Computed values

ordered CdGe0.5Si0.5P2 (I-4, #82) by r2SCAN+rVV10 -> formation energy -0.2 eV/atom
B5P2AsSb2 (P1, #1) by r2SCAN meta-GGA -> formation energy 0.0 eV/atom
CrCl2I (Cmcm, #63) by HSE06 hybrid DFT (remark: not the ground state; doubtful: it includes the strain energy of another functional's geometry) -> formation energy -1.2 eV/atom [measured: CrCl2I (phase not stated): formation enthalpy -100 kcal/mol (298 K)]
Ca2Zn2AsPH2 (Cm, #8) by r2SCAN meta-GGA -> formation energy -0.8 eV/atom
YCuIn intermetallic (P-62m, #189) by r2SCAN meta-GGA -> formation energy -0.5 eV/atom
ordered Sc0.4In0.4Ga0.2N (C2/m, #12) by SevenNet-l3i5 (machine-learned potential) -> formation energy -0.6 eV/atom
U3RuRh2Sn3 intermetallic (P-6, #174) by DFT (PBEsol) -> formation energy -0.3 eV/atom
MgScNi intermetallic (P-62m, #189) by MACE-MPA-0 (machine-learned potential) -> formation energy -0.3 eV/atom
MgPb4Se5 (C2/m) by r2SCAN meta-GGA -> formation energy -0.8 eV/atom
MgLaPdAg intermetallic (R3m, #160) by r2SCAN-L (remark: doubtful: it includes the strain energy of another functional's geometry) -> formation energy -0.5 eV/atom
Hf4ON4 (I4/m) by MACE-MPA-0 (machine-learned potential) -> formation energy -2.0 eV/atom
Sc2BiSbS4 (C2, #5) by PET-OMAD-S (machine-learned potential) -> formation energy -1.2 eV/atom